Simulation summary

Formula & Space group & Method & Remark & Density of states within about 0.4 eV of the Fermi energy [states/eV per atom] \\
\hline
HfZr2NbO8 & Amm2 & PW91 & doubtful & 0.298 \\